First-principles data

- trigonal VNbP2 (P-3m1): DFT-HSE06 calculated band gap 0.0 eV
- CaLaIrZn (Amm2): DFT-PBEsol calculated band gap 0.0 eV